Task: estimate the DFT-HSE06 result for a neutral Cs interstitial in Pb₂In₂KCs [P4mm, #99] (24-atom supercell) (remark: doubtful).
Answer: N(E) within ~0.4 eV of E_F 0.181 states/eV per atom

Q: What does optB88-vdW give for Na substituting for Ta (site 1 of 2) in 4Hc-TaSe2 [P63mc] (1 in 12) (remark: doubtful: a label or description may not fit the structure that was computed)?
A: The N(E) within ~0.4 eV of E_F is 0.577 states/eV per atom.

Task: estimate the v2-sregTM result for a Pt-on-Al substitution (site 2 of 3) in orthorhombic Al₆Mn (1 out of 24).
Answer: N(E) within ~0.4 eV of E_F 0.388 states/eV per atom

Task: estimate the DFT-r2SCAN result for the neutral H interstitial in GaYSr [P4/nmm, #129] (24-atom supercell) (remark: doubtful: the cells may differ in a second way, such as a distortion that only some of them made, so their differences needn't come from the stated change).
Answer: N(E) within ~0.4 eV of E_F 0.451 states/eV per atom

Q: What does rev-vdW-DF2 give for a neutral vacancy on the Rh sublattice in Ga₆RhLa [P4/mmm, #123] (32-atom supercell)?
A: The N(E) within ~0.4 eV of E_F is 0.336 states/eV per atom.

Q: What does DFT-PBEsol give for Ta3Mo5 [R3m]?
A: The N(E) within ~0.4 eV of E_F is 0.570 states/eV per atom.

Task: estimate the vdW-DF2 result for Fe2P-type Pt2Ge [P-62m].
Answer: N(E) within ~0.4 eV of E_F 0.313 states/eV per atom

Q: What does DFT-PBEsol give for a neutral Ti vacancy in Hf3TiN4 [Cmmm] (32-atom cell)?
A: The N(E) within ~0.4 eV of E_F is 0.298 states/eV per atom.

Task: estimate the SG4 result for a Ti-on-W substitution (next to 7 Ta and 7 W) in W₅Ta₇ [Cmmm, #65] (1 out of 10).
Answer: N(E) within ~0.4 eV of E_F 0.934 states/eV per atom

Task: estimate the DFT-HSE06 result for Ni₂NbTiSi₄ [P4mm, #99].
Answer: N(E) within ~0.4 eV of E_F 0.502 states/eV per atom

Task: estimate the DFT-PBEsol result for an Ag-on-Pd substitution in Cu3Au-type Cu₃Pd (1 out of 8).
Answer: N(E) within ~0.4 eV of E_F 0.340 states/eV per atom

Task: estimate the r2SCAN+D3(BJ)-ATM result for Pt₂VSe₄Te₂ [C2/m, #12].
Answer: N(E) within ~0.4 eV of E_F 0.380 states/eV per atom, spin polarization ratio near the Fermi energy 35.72 % and maximum site-projected spin moment 1.774 μB

Q: What does DFT-r2SCAN give for Cd₂GePbAs₄ [Fmm2, #42]?
A: The N(E) within ~0.4 eV of E_F is 0.209 states/eV per atom.

Q: What does OFR2 give for CdI2-type TiTe₂?
A: The N(E) within ~0.4 eV of E_F is 0.487 states/eV per atom.

Task: estimate the DFT-PBEsol result for a Zr-on-Hf substitution in Pt₂HfScLa [I4̄m2, #119] (20% Zr substitution).
Answer: N(E) within ~0.4 eV of E_F 0.828 states/eV per atom

Q: What does GAM give for Cd substituting for Cu in CoAu2CuSn4 [P2/m] (1 in 4)?
A: The N(E) within ~0.4 eV of E_F is 0.509 states/eV per atom.

Q: What does r2SCAN+rVV10 give for a Bi-on-Ti substitution in TiHfSe₃Te [P2₁/m, #11] (1 out of 4) (remark: doubtful: the average over energy may be far from the value at the Fermi level itself, and can even change the other way)?
A: The N(E) within ~0.4 eV of E_F is 0.276 states/eV per atom.

Q: What does DFT-PBEsol give for a neutral Al-on-Cu antisite defect in AlCuV₂ [P4/mmm, #123] (32-atom supercell)?
A: The N(E) within ~0.4 eV of E_F is 0.758 states/eV per atom.

Q: What does HSE12s give for AlB₂SbAs₂ [Cm, #8] (remark: doubtful: it relaxed to a cell whose proportions differ from the given one's by over 8%)?
A: The N(E) within ~0.4 eV of E_F is 0.057 states/eV per atom.

Task: estimate the DFT-r2SCAN result for a neutral vacancy on the B sublattice in Pt₆CaB₂ [P3̄1m, #162] (27-atom supercell).
Answer: N(E) within ~0.4 eV of E_F 0.337 states/eV per atom

Q: What does DFT (LDA) give for tetragonal antiperovskite Cr₃NAs?
A: The N(E) within ~0.4 eV of E_F is 1.113 states/eV per atom and the maximum site-projected spin moment is 0.000 μB.

Q: What does DFT-PBEsol give for an I-on-Se substitution in La₃Se₄ [I4̄3d, #220] (1 out of 16)?
A: The N(E) within ~0.4 eV of E_F is 0.695 states/eV per atom.

Q: What does DFT-r2SCAN give for a neutral Cu-on-Au antisite defect (next to 3 Au) in CuAu₃La₂ [Pmm2, #25] (24-atom supercell)?
A: The N(E) within ~0.4 eV of E_F is 0.669 states/eV per atom.

Q: What does optB86b-vdW give for a Tl-on-In substitution in InAg₃Mg₄ [P4/mmm, #123] (1 out of 4)?
A: The N(E) within ~0.4 eV of E_F is 0.278 states/eV per atom.

Q: What does DFT-PBEsol give for Sc2Zr3Zn2 [R3m]?
A: The N(E) within ~0.4 eV of E_F is 0.766 states/eV per atom.

Task: estimate the DFT-HSE06 result for a neutral Sb vacancy in Sr4Bi2Sb [I-42d] (28-atom cell).
Answer: N(E) within ~0.4 eV of E_F 0.350 states/eV per atom

Task: estimate the DFT-HSE06 result for Ga₄Au₂YCa [Amm2, #38].
Answer: N(E) within ~0.4 eV of E_F 0.213 states/eV per atom

Q: What does DFT-PBEsol give for NiSi2 [I4/mmm] (under -0.75% of biaxial strain in the (001) plane)?
A: The N(E) within ~0.4 eV of E_F is 0.292 states/eV per atom.

Task: estimate the DFT-HSE06 result for an Al-on-Pb substitution in PbPd₂La₂ [P4/mbm, #127] (1 out of 6).
Answer: N(E) within ~0.4 eV of E_F 0.474 states/eV per atom

Task: estimate the TASK result for a neutral F vacancy (5-fold site) in Cs2ZnF5 [P4/mmm] (32-atom cell).
Answer: N(E) within ~0.4 eV of E_F 0.464 states/eV per atom

Task: estimate the DFT (LDA) result for GaMnTiC [P6̄m2, #187].
Answer: N(E) within ~0.4 eV of E_F 0.639 states/eV per atom, spin polarization ratio near the Fermi energy -9.04 % and maximum site-projected spin moment 1.726 μB

Q: What does EV93 give for Co5Pt7 [Cm]?
A: The N(E) within ~0.4 eV of E_F is 1.025 states/eV per atom, the spin polarization ratio near the Fermi energy is -48.49 % and the maximum site-projected spin moment is 1.951 μB.